Computed values

When nitrogen diffusion from below toward the Ru(0001) surface (1.7 at./nm² of N, subsurface-to-surface migration between the most stable sites, starting depth up to 2.15 Å) is calculated with rev-vdW-DF2 + harmonic transition-state theory, the log₁₀ rate constant (s⁻¹) at 200 °C is 7.7, the log₁₀ rate constant (s⁻¹) at 300 °C is 8.7 and the log₁₀ rate constant (s⁻¹) at 400 °C is 9.4.

When the gas-phase dissociative electron attachment e⁻ + BMe(NH3) → B(NH3) + CH3⁻ is calculated with CCSD(T)//ωB97X-D3(BJ) (remark: not checked against measurements), the thermodynamic threshold energy at 0 K is 3.62 eV.

When a free-standing wurtzite (P6_3mc) GaN(11-20) slab with 5 cation layers (uncovered surfaces) is calculated with r²SCAN+rVV10 (remark: not checked against measurements), the E_surf (mean of both faces) is 2.2 J m-2, the E − E_bulk(wurtzite, P63mc) is 783.4 meV per cation and the size of the vacuum-level shift from one face to the other is 0.00 eV.

When the gas-phase reaction Si(nPr)F3 → SiF3 + nPr is calculated with ωB97M-V//PBE0-D3(BJ), the bond-breaking enthalpy at 298 K is 417.6 kJ mol⁻¹, the Gibbs free energy of reaction at 298 K and 1 bar is 361 kJ mol⁻¹, the Gibbs free energy of reaction at 500 K and 1 bar is 321 kJ mol⁻¹ and the Gibbs free energy of reaction at 700 K and 1 bar is 281 kJ mol⁻¹.

When an In atom (bonded to 5 O at 2.03 to 2.25 Å) in InGaZnO4 (amorphous, low density, 5.24 g/cm³) (defect-free, melt-quenched sample 7) is calculated with LAK on r²SCAN geometries (remark: such values missed their lab check, which had only other elements; a learned potential made the glass), the C_Q (e²qQ/h) of ¹¹⁵In is -258 MHz.

We ran DD-PBE0 on r²SCAN geometries on one extra Rh atom in 7% F fluorosilicate glass (SiOF) (E_F = (E_VBM + E_CBM)/2) (remark: not checked against measurements; the glass is a bond-switching model) and found that its lowest-energy charge state is 1 e.

When the reaction [C6H5N]H* + HfCl4 → [C6H5N]HfCl3* + HCl at a full inhibitor layer of aniline (bound by aniline → C6H6N* + H*; 1.4 per nm²) on amorphous SiO2 dried to 1.4 free OH per nm², with strained Si atoms exposed (1.45 nm² surface unit cell, gas-phase pressure of 10 Pa) is calculated with transition-state theory on r²SCAN+rVV10 (remark: not checked against measurements; from a constrained structure, not a true saddle; one patch of a glass that a learned potential made; the slab has a lower form; with estimated vibrations), the log10 of the forward prefactor in s⁻¹ at 250 °C, with the adsorbed state as the initial state is 13.1 and the log10 of the surface reaction rate constant relative to the adsorbed state, k in s⁻¹, T = 250 °C is -2.2.

When In-doped layered hexagonal AlN (33.3% of cation sites, layers held flat) (on a wurtzite-phase (0001) template at -2% epitaxial strain, single quasirandom Al32In16N48 supercell) is calculated with HSE06 on r²SCAN+rVV10 geometries (remark: not checked against measurements), the valence-band maximum (VBM) position vs. that of the WZ film, with energies lined up at the anions is 0.22 eV and the energy of the lowest unoccupied state measured from the wurtzite film's, with the anions as the common reference is -0.18 eV.

When a Ga atom (with a share of the trapped electrons; neighbours O at 1.90, 1.94 and 1.98 Å; nearest metal In at 2.64 Å; 3.4 Å from the defect) at interstitial H (charge -1; as a hydroxyl; nearest metals Zn at 2.3 Å, Ga at 2.4 Å, Ga at 2.4 Å, In at 2.8 Å and In at 2.9 Å) in amorphous In-Ga-Zn oxide (In:Ga:Zn = 2:2:1) is calculated with HSE06 on r²SCAN geometries (remark: such values missed their lab check; a learned potential made the glass; it may ionize in a larger cell; metals trap two of the electrons, and in HSE06 such forms are almost never as stable as charge +1), the NQCC C_Q for Ga-71 is -23.2 MHz and the η_Q is 0.34.

When the etch step F2(g) → F (on a further Si and a further Si) + F (on the site's own Si), with the surface's Si-Si and Si-Si parted (the first reaction of F2 near the Si-Si dimer bond of (*O)(*Si)(*SiH)SiH; O inserted in one of its back bonds) on (2×1)-reconstructed Si(100) carrying one H on every dimer atom (simulation cell with a 1.18 nm² cross-section parallel to the surface) is calculated with r²SCAN+rVV10, the zero-point contribution to the reaction energy, referenced to the separated reactants and taken to the product is 0.06 eV.

We ran r²SCAN on body-centred cubic tungsten (100) surface carrying one aluminum adatom per surface cell (cell cross-section parallel to the surface: 161 Å²) (remark: not checked against measurements; the bare face reconstructs in this cell) and found that its fraction of reflected electrons with conserved in-plane wavevector is 0.75 and its fraction of electron reflection that is interband is 0.36.

When Ta at the Σ3 (111)[1-10] symmetric tilt grain boundary in fcc Cu (one solute atom per 0.66 nm²) is calculated with r²SCAN (remark: not checked against measurements), the free-surface segregation energy, ΔE_seg^FS, relative to substitutional solute in bulk Cu, for the lowest-energy site on either fracture surface (negative = segregation favored) is -0.03 eV.